DFT results

| Formula | Space group | System | Functional | Remark | ¹⁷O quadrupolar coupling constant CQ [MHz] |
|---|---|---|---|---|---|
| monoclinic ZrO2 | P21/c | Cl on O's site next to N on O's site, charge -1, spin 1/2, on the O site with 4 Zr at a mean 2.21 Å and the O site with 3 Zr at a mean 2.09 Å, about C1 symmetry, nucleus: O with 4 Zr at 2.15 to 2.28 Å, 3.75 Å from the atom with the most spin | DD-PBE0 on HSE06 geometries | the sign means little, as η is near 1 | -0.47 |